First-principles data

- atomic I adsorbed on Si-terminated NiSi2(111) precovered with 6.9 I per nm², 1.15 nm² cell: optB88-vdW//rev-vdW-DF2 (remark: the same calculation in rev-vdW-DF2 missed its lab check on clean surfaces) adsorption energy E_ads (negative = bound) -2.05 eV, weakening of adsorption relative to the clean surface (positive if weaker) 0.48 eV
- SiMe3Cl adsorbed on bare 4H-SiC(11-20), coverage 0.93 per nm², reacted: split into SiC2H6Cl (on C and Si) and CH3 (on Si), 1 Si-C bond opened: HSE06-D3//r2SCAN+rVV10 (remark: the same calculation in r2SCAN+rVV10 missed its lab check; other products may be lower) reactive adsorption energy from the gas (negative if exothermic) -3.54 eV